With GFN1-xTB (tight binding), we obtain for GaAs (gallium monoarsenide) (+0.75% equibiaxial strain in (001)) an E(ε) − E(0) of 0.681 meV atom⁻¹ and a mean in-plane normal stress in the tension-positive convention of 0.600 GPa.